Q: What does optB88-vdW give for Ru substituting for Mo in scheelite-type BaMoO4 in I41/a (1 in 8)?
A: The net spin magnetic moment per cell is 2.003 μB and the max. atomic spin moment m_s is 1.034 μB.